| Formula | Symmetry | Case | Method | Computed widest gap near the Fermi level [eV] | Computed gap between filled and empty levels [eV] |
|---|---|---|---|---|---|
| Hg₂InAlCl₄ | Cm | Pb dopant on an In site (PbIn), on 1 of 4 sublattice sites | DFT-HSE06 | 0.869 | 0.000 |